DFT results

formula; space group; case; functional; remark; result; measured
rock-salt RbBr; Fm-3m; at 3 GPa; HSE06@PBE; -; calculated minimum vertical band gap 5.773 eV; RbBr (NaCl structure, Fm-3m) at ambient pressure: band gap 7.2 eV
TiLa2PbO6; No. 155; at 6 GPa; CHGNet 0.3.0+D3(BJ) (machine-learned potential); -; average volume per atom 15.8 Å³ per atom; -
GaAl2AsSb2; Imm2; -; WC; -; hole effective mass (harmonic mean over directions) 0.112 m₀; -
TaSiC2; No. 156; -; PBE; doubtful: it includes the strain energy of another functional's geometry; heat of formation 0.02 eV per atom; -
ordered Ga0.4Al0.6P; No. 119; at 4.5 GPa; HSE06; -; calculated minimum vertical band gap 2.260 eV; -
Ga6NP2As3; No. 156; -; MACE-MPA-0 (machine-learned potential); -; lowest zone-center optical phonon frequency (negative if imaginary) 38.70 cm-1; -
Sr2CaMoO6; Fm-3m; -; PBEsol; without LO-TO splitting; highest phonon wavenumber at q = 0 (without LO–TO splitting) 850 cm-1; -
CuPH4; No. 65; at 4 GPa; LDA; -; total DOS at the Fermi energy 0.151 states/eV per atom; -